Task: estimate the HSE06 hybrid DFT result for MnLiK2H6 (#164).
Answer: theoretical minimum direct energy gap 2.87 eV